Computed values

Calculations on Rb2AuInI6 in P4/mmm, no. 123 with LDA (VWN) yield a density of states within about 0.2 eV of the Fermi level of 0.118 states/eV per atom.

With r2SCAN+D3(BJ), we obtain for LaIn3 in Pm-3m a density of states within about 0.2 eV of the Fermi level of 0.501 states/eV per atom, a mean Fermi velocity of 6.134 10⁵ m/s, a shear modulus (Hill average) of 32.86 GPa, a Young's modulus (Hill average) of 82.97 GPa, an elastic constant C11 of 98.58 GPa and an elastic constant C12 of 38.04 GPa.

With optB86b-vdW, we obtain for SnPbGe2 in P-4m2, no. 115 (remark: doubtful) a density of states within about 0.2 eV of the Fermi level of 0.132 states/eV per atom.

With r2SCAN meta-GGA, we obtain for SbFeO3 in R3c (no spin) a density of states within about 0.2 eV of the Fermi level of 0.635 states/eV per atom.

Calculations on TiSi in Pm-3m, no. 221 with r2SCAN meta-GGA yield a density of states within about 0.2 eV of the Fermi level of 1.437 states/eV per atom, a mean Fermi velocity of 2.596 10⁵ m/s and an energy relative to the Pnma structure of 578.5 meV/atom.

With revTPSS, we obtain for HfTaNb2N4 in P2/m, no. 10 (at 5 GPa) a density of states within about 0.2 eV of the Fermi level of 0.385 states/eV per atom.

With GGA-PBEsol, we obtain for SnSi3C2Ge2 in Cmm2, no. 35 (at 5 GPa) a density of states within about 0.2 eV of the Fermi level of 0.207 states/eV per atom.

Calculations on Hf4ZrC4O in R3m, no. 160 with r2SCAN meta-GGA yield a density of states within about 0.2 eV of the Fermi level of 0.275 states/eV per atom.

With GGA-PBEsol, we obtain for GaVCGe in P3m1, no. 156 (at 4.5 GPa) a density of states within about 0.2 eV of the Fermi level of 0.567 states/eV per atom and a spin polarisation near the Fermi level of 7.28 %.

Calculations on AgSn in R-3m, no. 166 with GGA-PBEsol yield a density of states within about 0.2 eV of the Fermi level of 0.328 states/eV per atom.

With revPBE, we obtain for LaMnAu2 in P4/mmm (+2% biaxial strain in the (001) plane, other dimensions held) a density of states within about 0.2 eV of the Fermi level of 0.695 states/eV per atom, a mean Fermi velocity of 4.207 10⁵ m/s, a spin polarisation near the Fermi level of -26.89 % and a largest spin moment on one atom of 3.967 μB.

With AM05, we obtain for ScTaIn2As2 in F222, no. 22 a density of states within about 0.2 eV of the Fermi level of 0.467 states/eV per atom.